Simulation summary

Σ9 (114) twin boundary in B20 CoSi
functional: r2SCAN
remark: not checked against measurements
ideal work of cleavage of the bulk crystal on the GB planes: 4.55 J/m^2

the Σ27 (115)[1-10] symmetric tilt grain boundary in bcc Ta
functional: r2SCAN
remark: not checked against measurements
ideal work of cleavage of the bulk crystal on the GB planes: 5.79 J/m^2